At the transition-state theory on optB88-vdW//r2SCAN+rVV10 level, the reaction O-H* + MoO2Cl2 → O-MoO2Cl* + HCl at a full inhibitor layer of benzotriazole (bound by benzotriazole + OH* → C6H4N3* + H2O; 3.6 per nm²) on amorphous Al2O3 surface bearing 7.2 OH groups per nm² (in-plane cell area 1.11 nm², pressure of the gas 10 Pa) (remark: not checked against measurements; one patch of a glass that a learned potential made; the slab has a lower form; with estimated vibrations) shows a log10 of the site-normalized net reaction rate in s⁻¹ at 250 °C, with competing channels neglected of -9.7, a log10 of the site-normalized net reaction rate in s⁻¹ at 400 °C, with competing channels neglected of -7.8 and a log10 of the site-normalized net reaction rate in s⁻¹ at 550 °C, with competing channels neglected of -6.6.

According to transition-state theory on rev-vdW-DF2//r2SCAN+rVV10, the reaction HfCl4 → HfCl3* + Cl* at a full inhibitor layer of methanesulfonic acid (bound by MeSO3H → CH3SO3* + ½ H2; 5.4 per nm²) on bare Cu(111) slab (in-plane cell area 1.48 nm², pressure of the gas 10 Pa) (remark: not checked against measurements; an inhibitor lifts off the surface, over an unknown barrier; from a constrained structure, not a true saddle; includes a rearrangement of the surface; the inhibitors move aside, over an unknown barrier; the reference layer relaxed to a lower form; the top may be a constrained point on the way into the layer; with estimated vibrations) has a log10 of the site-normalized net reaction rate in s⁻¹ at 150 °C, with competing channels neglected of 4.2, a log10 of the site-normalized net reaction rate in s⁻¹ at 250 °C, with competing channels neglected of 4.0 and a log10 of the site-normalized net reaction rate in s⁻¹ at 350 °C, with competing channels neglected of 2.0.

According to transition-state theory on ωB97M-V//r2SCAN+rVV10, the reaction O-H* + MoO2Cl2 → O-MoO2Cl* + HCl at a full inhibitor layer of hexamethyldisilazane (bound by SiMe3(NHSiMe3) + H* → SiC3H9* + SiC3H11N; 2.8 per nm²), less one molecule per cell, on amorphous SiO2 surface bearing 4.1 OH groups per nm² (in-plane cell area 1.45 nm², pressure of the gas 10 Pa) (remark: not checked against measurements; one patch of a glass that a learned potential made; the slab has a lower form; with estimated vibrations) has a log10 of the site-normalized net reaction rate in s⁻¹ at 250 °C, with competing channels neglected of -3.0, a log10 of the site-normalized net reaction rate in s⁻¹ at 400 °C, with competing channels neglected of -2.4 and a log10 of the site-normalized net reaction rate in s⁻¹ at 550 °C, with competing channels neglected of -2.0.

According to transition-state theory on optB88-vdW//r2SCAN+rVV10, the reaction O-H* + hexyne → O-(hexyne·H)* (hexyne = 3-hexyne) on amorphous HfO2 surface bearing 6.7 OH groups per nm² (in-plane cell area 1.19 nm², pressure of the gas 10 Pa) (remark: r2SCAN+rVV10 missed its lab check on sticking probabilities; a lower path may exist; one patch of a glass that a learned potential made) has a log10 of the site-normalized net reaction rate in s⁻¹ at 150 °C, with competing channels neglected of -10.8, a log10 of the site-normalized net reaction rate in s⁻¹ at 250 °C, with competing channels neglected of -9.1, a log10 of the site-normalized net reaction rate in s⁻¹ at 350 °C, with competing channels neglected of -7.9 and a log10 of the site-normalized net reaction rate in s⁻¹ at 450 °C, with competing channels neglected of -7.1.

At the transition-state theory on HSE06-D3(BJ)//r2SCAN+rVV10 level, the reaction Ru(tmm)(CO)3 → Ru(tmm)(CO)2* + CO (Ru(tmm)(CO)3 = tricarbonyl(trimethylenemethane)ruthenium) at a full inhibitor layer of benzoic acid (bound by PhCOOH + NH2* → C7H5O2* + NH3; 4.3 per nm²), less one molecule per cell, on a-Si3N4 with 4.3 NH2/nm² and 4.3 NH/nm² (in-plane cell area 1.16 nm², pressure of the gas 10 Pa) (remark: not checked against measurements; a higher saddle may lie on the way; from a constrained structure, not a true saddle; its edge-sharing tetrahedra may be unusually reactive; one patch of a glass that a learned potential made; the slab has a lower form; with estimated vibrations) shows a log10 of the site-normalized net reaction rate in s⁻¹ at 150 °C, with competing channels neglected of -33.7, a log10 of the site-normalized net reaction rate in s⁻¹ at 250 °C, with competing channels neglected of -27.3 and a log10 of the site-normalized net reaction rate in s⁻¹ at 350 °C, with competing channels neglected of -23.0.

At the transition-state theory on r2SCAN+rVV10 level, the reaction SiMe3(NMe2) → C5H14NSi* + H* (by C-H scission, on the surface's metal atoms; SiMe3(NMe2) = (dimethylamino)trimethylsilane) on TiN (100), bare (in-plane cell area 1.16 nm², pressure of the gas 10 Pa) (remark: this method missed its lab check on sticking probabilities; assumes that the H is carried off) shows a log10 of the site-normalized net reaction rate in s⁻¹ at 150 °C, with competing channels neglected of -6.0, a log10 of the site-normalized net reaction rate in s⁻¹ at 250 °C, with competing channels neglected of -5.5, a log10 of the site-normalized net reaction rate in s⁻¹ at 350 °C, with competing channels neglected of -5.0 and a log10 of the site-normalized net reaction rate in s⁻¹ at 450 °C, with competing channels neglected of -4.7.

According to transition-state theory on r2SCAN+rVV10, the reaction Hf(NMe2)4 → C8H23HfN4* + H* (by C-H scission; Hf(NMe2)4 = tetrakis(dimethylamido)hafnium) at a full inhibitor layer of aniline (bound by aniline → C6H6N* + ½ H2; 4.3 per nm²) on NiAl (110), bare (in-plane cell area 0.92 nm², pressure of the gas 10 Pa) (remark: not checked against measurements; a higher saddle may lie on the way; an unconfirmed saddle; the inhibitors move aside, over an unknown barrier; with estimated vibrations) has a log10 of the site-normalized net reaction rate in s⁻¹ at 150 °C, with competing channels neglected of -33.5, a log10 of the site-normalized net reaction rate in s⁻¹ at 250 °C, with competing channels neglected of -28.4 and a log10 of the site-normalized net reaction rate in s⁻¹ at 350 °C, with competing channels neglected of -24.9.

At the transition-state theory on optB88-vdW//r2SCAN+rVV10 level, the reaction MoO2Cl2 → MoO2Cl2* (between the inhibitors) at a full inhibitor layer of hexafluoroacetylacetone (enol) (bound by Hhfac → C5HO2F6* + ½ H2; 2.6 per nm²) on bare Mo(110) (1.54 nm² cell, gas at 10 Pa) (remark: not checked against measurements; from a constrained structure, not a true saddle; the inhibitors move aside, over an unknown barrier; the top may be a constrained point on the way into the layer; with estimated vibrations) shows a log10 of the site-normalized net reaction rate in s⁻¹ at 250 °C, with competing channels neglected of -8.5, a log10 of the site-normalized net reaction rate in s⁻¹ at 400 °C, with competing channels neglected of -6.7 and a log10 of the site-normalized net reaction rate in s⁻¹ at 550 °C, with competing channels neglected of -5.5.

At the transition-state theory on optB88-vdW//r2SCAN+rVV10 level, the reaction C4H10O3P* + H2O → BuPO3H2 + OH* at a full inhibitor layer of butylphosphonic acid (bound by BuPO3H2 + OH* → PC4H10O3* + H2O; 3.4 per nm²) on amorphous TiO2 surface bearing 4.1 OH groups per nm² (in-plane cell area 1.46 nm², pressure of the gas 10 Pa) (remark: r2SCAN+rVV10 missed its lab check on layers' densities and losses; an unconfirmed saddle; one patch of a glass that a learned potential made; the loss may only thin the layer; the products lie above the transition state; the saddle covers only an earlier part of the step; the saddle covers only part of the step; the top comes before the co-reactant splits; with estimated vibrations) shows a log10 of the site-normalized net reaction rate in s⁻¹ at 150 °C, with competing channels neglected of -12.8, a log10 of the site-normalized net reaction rate in s⁻¹ at 250 °C, with competing channels neglected of -9.9, a log10 of the site-normalized net reaction rate in s⁻¹ at 350 °C, with competing channels neglected of -8.0 and a log10 of the site-normalized net reaction rate in s⁻¹ at 450 °C, with competing channels neglected of -6.6.

At the transition-state theory on optB88-vdW//r2SCAN+rVV10 level, the reaction [C5H6O2]H* + Hf(OtBu)4 → [C5H6O2]Hf(OtBu)3* + tBuOH (Hf(OtBu)4 = tetrakis(tert-butoxo)hafnium) at a full inhibitor layer of acetylacetone (enol) (bound by Hacac → C5H7O2* + ½ H2; 2.5 per nm²) on bare Ru(0001) slab (in-plane cell area 1.57 nm², pressure of the gas 10 Pa) (remark: not checked against measurements; with estimated vibrations) shows a log10 of the site-normalized net reaction rate in s⁻¹ at 150 °C, with competing channels neglected of -4.3, a log10 of the site-normalized net reaction rate in s⁻¹ at 250 °C, with competing channels neglected of -4.2 and a log10 of the site-normalized net reaction rate in s⁻¹ at 350 °C, with competing channels neglected of -4.2.

According to transition-state theory on r2SCAN+rVV10, the reaction MoF6 → MoF5* + F* at a full inhibitor layer of aniline (bound by aniline → C6H6N* + ½ H2; 2.0 per nm²), less one molecule per cell, on bare W(110) slab (in-plane cell area 1.48 nm², pressure of the gas 10 Pa) (remark: not checked against measurements; from a constrained structure, not a true saddle; other bonds change too; with estimated vibrations) has a log10 of the site-normalized net reaction rate in s⁻¹ at 250 °C, with competing channels neglected of 4.2, a log10 of the site-normalized net reaction rate in s⁻¹ at 400 °C, with competing channels neglected of 4.1 and a log10 of the site-normalized net reaction rate in s⁻¹ at 550 °C, with competing channels neglected of 4.1.

At the transition-state theory on optB88-vdW//r2SCAN+rVV10 level, the reaction [C2H3O2]* + MoO2Cl2 → Cl* + [C2H3O2]MoO2Cl* at a full inhibitor layer of acetic acid (bound by AcOH + OH* → C2H3O2* + H2O; 3.9 per nm²), less one molecule per cell, on amorphous Ta2O5 surface bearing 4.7 OH groups per nm² (in-plane cell area 1.27 nm², pressure of the gas 10 Pa) (remark: not checked against measurements; in the adsorbed product the ligand only bridges to the surface; one patch of a glass that a learned potential made; the product can fall back, so it assumes a further step that takes 1 s; the slab has a lower form; with estimated vibrations) shows a log10 of the site-normalized net reaction rate in s⁻¹ at 250 °C, with competing channels neglected of -5.0, a log10 of the site-normalized net reaction rate in s⁻¹ at 400 °C, with competing channels neglected of -5.4 and a log10 of the site-normalized net reaction rate in s⁻¹ at 550 °C, with competing channels neglected of -6.9.